PtS3SeTi (space group Cm), neutral platinum vacancy, simulation box of 36 atoms by r²SCAN+D3(BJ) → average nearest-neighbor outward relaxation at the defect site -0.181 angstrom, largest displacement magnitude among host-lattice atoms 1.293 angstrom
CaMnNiP2 (space group I-4m2), neutral Ca vacancy, 25-atom cell by GGA-PBEsol → average nearest-neighbor outward relaxation at the defect site -0.004 angstrom, largest displacement magnitude among host-lattice atoms 0.031 angstrom
Co4GeSi (space group Pmc2_1), neutral cobalt antisite on the silicon site, simulation box of 24 atoms by r²SCAN → average nearest-neighbor outward relaxation at the defect site 0.012 angstrom, largest displacement magnitude among host-lattice atoms 0.063 angstrom
BaCaN4 (space group C2), neutral calcium vacancy, simulation box of 24 atoms by r²SCAN → average nearest-neighbor outward relaxation at the defect site 0.074 angstrom, largest displacement magnitude among host-lattice atoms 0.160 angstrom
RhCo6Ni2Al3 (space group Fmmm), neutral Al-on-Co antisite (next to 4 Al, 4 Co, 2 Ni and 2 Rh), 36-atom cell by r²SCAN (remark: doubtful: the cells may differ in a second way, such as a distortion that only some of them made, so their differences needn't come from the stated change) → average nearest-neighbor outward relaxation at the defect site 0.022 angstrom, largest displacement magnitude among host-lattice atoms 0.297 angstrom
Al2RhRu (space group Fm-3m), neutral ruthenium vacancy, simulation box of 32 atoms by r²SCAN → average nearest-neighbor outward relaxation at the defect site -0.008 angstrom, largest displacement magnitude among host-lattice atoms 0.010 angstrom
Rh4RuV3 (space group Amm2), neutral ruthenium vacancy, simulation box of 32 atoms by r²SCAN → average nearest-neighbor outward relaxation at the defect site -0.024 angstrom, largest displacement magnitude among host-lattice atoms 0.124 angstrom
La6As2SeS3 (space group C2/m), neutral S vacancy (site 1 of 2), 36-atom cell by r²SCAN → average nearest-neighbor outward relaxation at the defect site 0.058 angstrom, largest displacement magnitude among host-lattice atoms 0.072 angstrom
Ge7Ni12Pd2 (space group P-6), neutral nickel antisite on the germanium site (site 1 of 3), simulation box of 42 atoms by r²SCAN → average nearest-neighbor outward relaxation at the defect site -0.013 angstrom, largest displacement magnitude among host-lattice atoms 0.032 angstrom
Pt2Ni2GeSi (space group P4mm), neutral Ge-on-Ni antisite, 24-atom cell by r²SCAN → average nearest-neighbor outward relaxation at the defect site 0.051 angstrom, largest displacement magnitude among host-lattice atoms 0.351 angstrom
SrIr2In9 (space group P6/mmm), neutral Ir vacancy, 36-atom cell by r²SCAN → average nearest-neighbor outward relaxation at the defect site -0.054 angstrom, largest displacement magnitude among host-lattice atoms 0.272 angstrom
Mn3Ti2W (space group P4/mmm), neutral manganese vacancy (8-fold site), simulation box of 24 atoms by r²SCAN → average nearest-neighbor outward relaxation at the defect site -0.049 angstrom, largest displacement magnitude among host-lattice atoms 0.056 angstrom
Cu3Mg4Rh (space group P4/mmm), neutral magnesium antisite on the copper site (site 1 of 3), simulation box of 32 atoms by r²SCAN → average nearest-neighbor outward relaxation at the defect site 0.096 angstrom, largest displacement magnitude among host-lattice atoms 0.096 angstrom
HgMgS6Zn4 (space group P3m1), neutral sulfur vacancy (site 2 of 6), simulation box of 36 atoms by HSE → average nearest-neighbor outward relaxation at the defect site -0.079 angstrom, largest displacement magnitude among host-lattice atoms 0.700 angstrom
CuGe2P3 (space group Cc), neutral P vacancy (site 3 of 3), 36-atom cell by r²SCAN → average nearest-neighbor outward relaxation at the defect site -0.132 angstrom, largest displacement magnitude among host-lattice atoms 0.304 angstrom
CdZn3S3Te (space group R3m), neutral Cd-on-Zn antisite, 32-atom cell by HSE → average nearest-neighbor outward relaxation at the defect site 0.150 angstrom, largest displacement magnitude among host-lattice atoms 0.158 angstrom
In5Ga3TeSe7 (space group P3m1), neutral Se vacancy (site 7 of 7), 48-atom cell by r²SCAN+D3(BJ) → average nearest-neighbor outward relaxation at the defect site -0.007 angstrom, largest displacement magnitude among host-lattice atoms 0.709 angstrom
FrNa2Cu3P2 (space group R-3m), neutral P vacancy, 32-atom cell by r²SCAN → average nearest-neighbor outward relaxation at the defect site 0.004 angstrom, largest displacement magnitude among host-lattice atoms 0.157 angstrom
AuInTe2 (space group Pbcn), neutral Au vacancy, 32-atom cell by r²SCAN+D3(BJ) → average nearest-neighbor outward relaxation at the defect site 0.037 angstrom, largest displacement magnitude among host-lattice atoms 0.201 angstrom
C6CuFeK2N6 (space group P-1), neutral nitrogen vacancy (site 3 of 3), simulation box of 32 atoms by GGA-PBEsol → average nearest-neighbor outward relaxation at the defect site 0.107 angstrom, largest displacement magnitude among host-lattice atoms 0.703 angstrom
BaHIS (space group P6_3mc), neutral hydrogen vacancy, simulation box of 32 atoms by HSE → average nearest-neighbor outward relaxation at the defect site 0.028 angstrom, largest displacement magnitude among host-lattice atoms 0.035 angstrom
C7Hf6Nb (space group R-3m), neutral carbon vacancy (site 1 of 4), simulation box of 42 atoms by r²SCAN → average nearest-neighbor outward relaxation at the defect site 0.138 angstrom, largest displacement magnitude among host-lattice atoms 0.188 angstrom
Ca7GeN2Sn2 (space group Cmmm), neutral calcium vacancy (site 3 of 4), simulation box of 24 atoms by r²SCAN → average nearest-neighbor outward relaxation at the defect site 0.141 angstrom, largest displacement magnitude among host-lattice atoms 0.474 angstrom
C2TaTi (space group P4/mmm), neutral titanium vacancy, simulation box of 32 atoms by r²SCAN → average nearest-neighbor outward relaxation at the defect site 0.080 angstrom, largest displacement magnitude among host-lattice atoms 0.087 angstrom